DFT results

compound; case; method; remark; result
Sc/F co-substituted polar orthorhombic HfO2, Sc at 6.25% of the cation sublattice and F at 3.12% of the anion sublattice; zero pressure, single Hf30Sc2O62F2 SQS realization, uniform (no nucleation or domain walls) switching via Pbcm with through-plane O displacement past the cations; HSE06 on r²SCAN+rVV10 geometries; -; theoretical band gap (at the transition state) 5.85 eV
bulk BaTiO3 with the polar tetragonal P4mm structure; at -3% biaxial strain in its (001) plane; HSE06 on r²SCAN+rVV10 geometries; not checked against measurements; theoretical band gap 3.45 eV
layered hexagonal (held flat) AlN; stress-free; HSE06 on r²SCAN+rVV10 geometries; this method missed its lab check; theoretical band gap 4.77 eV
lanthanum and niobium co-doped ZrO2, monoclinic P21/c polymorph, 6.25% and 6.25% of cation sites respectively; on a (001) polar-phase template at -2% epitaxial strain, in its own energetically favored orientation, one Zr28La2Nb2O64 quasirandom configuration; HSE06 on r²SCAN+rVV10 geometries; not checked against measurements; theoretical band gap (counting any defect levels) 4.67 eV
TiO2:Y (rutile, 2 Y_Ti + 1 V_O in 24 f.u.); energetically preferred among sampled configurations, mechanically free, P1 structure; DD-PBE0 on r²SCAN+rVV10 geometries; "not checked against measurements; the rutile cell can't hold a distortion that may lower it"; theoretical band gap 3.49 eV
the 180° domain wall on (31-40) in wurtzite GaN; an IDB* with a kink every 3½ cells, whose step moves those kinks, at +3% biaxial strain across the polar axis; r²SCAN+rVV10; "not checked against measurements; small changes of the gap are unreliable"; "theoretical band gap (of a single domain, on the supercell's k-mesh) 1.98 eV; theoretical band gap (with the walls, on the supercell's k-mesh) 1.95 eV; valence band edge relative to a single domain's 0.04 eV; conduction band edge relative to a single domain's 0.01 eV"
wurtzite AlN with Zn on 8.33% of the cation sites and Hf on 8.33% of the cation sites; stress-free, one quasi-random Al40Zn4Hf4N48 cell; HSE06 on r²SCAN+rVV10 geometries; this method missed its lab check; theoretical band gap (counting any defect levels) 3.74 eV
polar Pca2₁ phase of Hf0.5Zr0.5O2 with 6.25 cat.% Sr and compensating vacancies on 3.12% of O sites; fully relaxed at zero stress, one Hf15Zr15Sr2O62 special quasirandom structure, uniform switching path that exchanges the polar and spacer layers; HSE06 on r²SCAN+rVV10 geometries; -; theoretical band gap (at the transition state) 5.35 eV
vertical heterostructure of one SnSe2 monolayer on one polar α-In2Se3-type In2S3 monolayer; SnSe2 (1×1) on the four-coordinate face of the polar monolayer (1×1), the latter strained to match and polarized toward the interface; rev-vdW-DF2; not checked against measurements; theoretical band gap 0.27 eV
P21/c monoclinic phase of Hf0.5Zr0.5O2 with Co dopants at 9.38% of cation sites and charge-neutralizing O vacancies at 4.69% of sites; unstressed, disorder represented by a single Zr15Hf14Co3O61 quasirandom cell; HSE06; not checked against measurements; theoretical band gap (counting any defect levels) 4.28 eV
P21/c monoclinic phase of Hf0.5Zr0.5O2 with Cd dopants at 9.38% of cation sites and charge-neutralizing O vacancies at 4.69% of sites; unstressed, disorder represented by a single Zr15Hf14Cd3O61 quasirandom cell; r²SCAN+rVV10; not checked against measurements; theoretical band gap (counting any defect levels) 3.53 eV
layered hexagonal (held flat) GaN with Sc on 50% of the cation sites; clamped to the wurtzite phase's (0001) plane at 0% biaxial strain, one quasi-random Ga24Sc24N48 cell; r²SCAN+rVV10; the same calculation in HSE06 missed its lab check; theoretical band gap (counting any defect levels) 1.77 eV
P21/c monoclinic phase of ZrO2 with Mn dopants at 9.38% of cation sites and charge-neutralizing O vacancies at 4.69% of sites; unstressed, disorder represented by a single Zr29Mn3O61 quasirandom cell; HSE06; not checked against measurements; theoretical band gap (counting any defect levels) 3.39 eV
the 180° domain wall on (11-20) in wurtzite SiC; the armchair inversion boundary, at -4% biaxial strain across the polar axis; r²SCAN+rVV10; "not checked against measurements; small changes of the gap are unreliable"; "theoretical band gap (of a single domain, on the supercell's k-mesh) 2.05 eV; theoretical band gap (with the walls, on the supercell's k-mesh) 2.28 eV; valence band edge relative to a single domain's -0.07 eV; conduction band edge relative to a single domain's 0.16 eV"
polar orthorhombic (Pca21) ZrO2 with Ga on 3.12% of the cation sites and Nb on 3.12% of the cation sites; stress-free, one quasi-random Zr30GaNbO64 cell; HSE06 on r²SCAN+rVV10 geometries; not checked against measurements; theoretical band gap (counting any defect levels) 4.64 eV
lanthanum and niobium co-doped HfO2, monoclinic P21/c polymorph, 6.25% and 6.25% of cation sites respectively; unstressed, disorder represented by a single Hf28La2Nb2O64 quasirandom cell; HSE06 on r²SCAN+rVV10 geometries; not checked against measurements; theoretical band gap (counting any defect levels) 4.52 eV
antipolar orthorhombic (Pbca) Hf0.5Zr0.5O2 with Y on 6.25% of the cation sites, Ce on 3.12% of the cation sites and compensating vacancies on 1.56% of the O sites; stress-free, one quasi-random Zr15Hf14Y2CeO63 cell; LDA; not checked against measurements; theoretical band gap (counting any defect levels) 1.90 eV
aluminum and tantalum co-doped ZrO2, monoclinic P21/c polymorph, 12.5% and 12.5% of cation sites respectively; unstressed, disorder represented by a single Zr24Al4Ta4O64 quasirandom cell; HSE06; not checked against measurements; theoretical band gap (counting any defect levels) 5.05 eV
scandium-doped wurtzite AlN, 33.3% of cation sites, column-ordered along the c direction; fully relaxed Al32Sc16N48 supercell; HSE06 on r²SCAN+rVV10 geometries; this method missed its lab check; theoretical band gap (counting any defect levels) 4.56 eV
wurtzite GaN with 8.33% Li and 16.7% Hf on the cation sublattice; unstressed, disorder represented by a single Ga36Hf8Li4N48 quasirandom cell; HSE06; this method missed its lab check; theoretical band gap (counting any defect levels) 2.36 eV
rock salt AlN with Sc on 58.3% of the cation sites; stress-free, one quasi-random Sc28Al20N48 cell; PBEsol; the same calculation in HSE06 missed its lab check; theoretical band gap (counting any defect levels) 0.57 eV
lanthanum-doped Al0.67Sc0.33N, rocksalt phase, doping level 4.17% of cation sites; unstressed, disorder represented by a single Al30Sc16La2N48 quasirandom cell; HSE06 on r²SCAN+rVV10 geometries; this method missed its lab check; theoretical band gap (counting any defect levels) 2.19 eV
polar o-phase of ZrO2 (Pca2₁); (001) growth plane, -3% biaxial strain; HSE06 on r²SCAN+rVV10 geometries; not checked against measurements; theoretical band gap 5.42 eV
Ca/Si co-substituted GaN in the layered hexagonal phase, kept flat, with cation-site fractions of 25% and 25%, respectively; unstressed, disorder represented by a single Ga24Ca12Si12N48 quasirandom cell; PBEsol; the same calculation in HSE06 missed its lab check; theoretical band gap (counting any defect levels) 1.05 eV
SnS-type GeSe monolayer; biaxial strain: -2%, starting geometry for relaxation: polar; r2SCAN; not checked against measurements; theoretical band gap 1.47 eV
antipolar orthorhombic (Pbca) ZrO2 with Ce on 12.5% of the cation sites, with the dopants filling adjacent cation planes in turn, normal to the polar phase's a axis; fully relaxed Zr28Ce4O64 supercell; r²SCAN+rVV10; not checked against measurements; theoretical band gap (counting any defect levels) 2.33 eV
polar orthorhombic (Pca21) HfO2 with In on 12.5% of the cation sites and Nb on 12.5% of the cation sites; stress-free, one quasi-random Hf24In4Nb4O64 cell; HSE06; not checked against measurements; theoretical band gap (counting any defect levels) 4.70 eV
polar orthorhombic (Pca21) ZrO2 with Ga on 12.5% of the cation sites and F on 6.25% of the anion sites; stress-free, one quasi-random Zr28Ga4O60F4 cell; PBEsol; not checked against measurements; theoretical band gap (counting any defect levels) 3.87 eV
wz-ZnO with a cation-site Cd concentration of 4.17%; unstressed, disorder represented by a single Zn46Cd2O48 quasirandom cell; HSE06; this method missed its lab check; theoretical band gap (counting any defect levels) 2.42 eV
P42/nmc HfO2 containing 6.25 cation% W and compensating cation vacancies on 3.12% of the cation sites; unstressed, disorder represented by a single Hf29W2O64 quasirandom cell; HSE06 on r²SCAN+rVV10 geometries; "not checked against measurements; the tetragonal cell is distorted, and is tetragonal only on average"; theoretical band gap (counting any defect levels) 4.27 eV
Zn/Hf co-substituted GaN in the layered hexagonal phase, kept flat, with cation-site fractions of 25% and 25%, respectively; unstressed, disorder represented by a single Ga24Zn12Hf12N48 quasirandom cell; HSE06 on r²SCAN+rVV10 geometries; this method missed its lab check; theoretical band gap (counting any defect levels) 2.15 eV
perovskite-type SrTiO3 with 2 Gd and 1 vacancy, both on the Sr sublattice, per 4 formula units; cell relaxed to zero stress, most favorable configuration found, in space group Pm; PBEsol; "not checked against measurements; 4f levels left out"; theoretical band gap 2.54 eV